First-principles data

crystal & space group & method & remark & formation energy per atom [eV/atom] & experiment \\
\hline
RbKAuP & P21/m & PET-OMat-S (machine-learned potential) & - & -0.5 & - \\
NaMgAs & #216 & PET-OMat-S (machine-learned potential) & - & -0.5 & - \\
BaZn$_{2}$Pb$_{3}$S$_{6}$ & #12 & LDA & doubtful: it includes the strain energy of another functional's geometry & -0.8 & - \\
Mg$_{3}$Cu$_{3}$In & #166 & r2SCAN+SOC & - & 0.0 & - \\
SnCoGe & #216 & r²SCAN & - & 0.1 & - \\
HfZrGeN & #187 & MACE-MPA-0 (machine-learned potential) & - & -1.2 & - \\
PbGaAlTe4 & P4/nbm & LDA & doubtful: it includes the strain energy of another functional's geometry & -0.3 & - \\
K$_{2}$LiGaF$_{6}$ & #225 & r²SCAN & - & -3.1 & - \\
TiAuIn & #216 & PET-OMAD-S+D3(BJ) (machine-learned potential) & - & -0.3 & - \\
In$_{3}$Al$_{2}$N$_{2}$P$_{3}$ & #160 & HSE06 & - & -0.3 & - \\
RhClBr2 & C2/m & LDA & doubtful: it includes the strain energy of another functional's geometry & -0.8 & - \\
CsCo$_{2}$P$_{2}$ & #139 & HSE06 & - & -0.4 & - \\
LiSrCuCl$_{5}$F & #1 & SevenNet-0 (machine-learned potential) & - & -1.6 & - \\
dimolybdenum carbide & #166 & PET-OMAD-S (machine-learned potential) & - & -0.1 & Mo2C (hexagonal, P63/mmc): formation enthalpy -11 kcal/mol, or -0.159 eV/atom \\
Hf$_{5}$C$_{2}$Ge$_{2}$Sn & #160 & LDA & doubtful: it includes the strain energy of another functional's geometry & 0.0 & - \\
post-aragonite strontium carbonate & - & LDA & doubtful: it includes the strain energy of another functional's geometry & -2.5 & SrCO3 (strontianite, Pnma): formation enthalpy -1218.7 kJ/mol (298.15 K) \\